crystal & space group & case & theory & calculated energy band gap [eV] \\
\hline
rhombohedral LiCaBr$_{3}$ & R3c, no. 161 & - & HSE & 5.94 \\
orthorhombic Ta$_{2}$NbN$_{3}$ & Ima2, no. 46 & - & HSE & 0.00 \\
monoclinic Cs$_{2}$SrZn$_{2}$Se$_{2}$S$_{2}$ & C2/m, no. 12 & - & optB88-vdW & 2.07 \\
orthorhombic Mg$_{3}$CdO$_{4}$ & Imm2, no. 44 & - & RS-DDH & 4.28 \\
cubic InSnCu$_{4}$ & F-43m, no. 216 & - & HSE & 0.00 \\
monoclinic SrC$_{2}$N$_{2}$Se$_{2}$ & C2/c, no. 15 & constrained to the CaC$_{2}$N$_{2}$Se$_{2}$ lattice & LMBJ & 4.08 \\
cubic Ca$_{6}$SnO$_{8}$ & Fm-3m, no. 225 & P = 3 GPa & r2SCAN+D3(BJ) & 3.98 \\
MoS3 & Imma & - & SCAN+rVV10 & 0.00 \\